First-principles data

crystal  symmetry  case  functional  remark  result
Ag  Fm-3m  O migration by the interstitial mechanism  r2SCAN  this method missed its lab check on diffusivities  migration barrier for diffusion in three dimensions (without zero-point energy) 0.51 eV; migration barrier for diffusion in three dimensions (with zero-point energy) 0.51 eV
ruthenium aluminide  Pm-3m  diffusion of interstitial carbon  r2SCAN+rVV10 on rescaled r2SCAN geometries  not checked against measurements  migration barrier for diffusion in three dimensions (without zero-point energy) 1.74 eV; migration barrier for diffusion in three dimensions (with zero-point energy from r2SCAN) 1.71 eV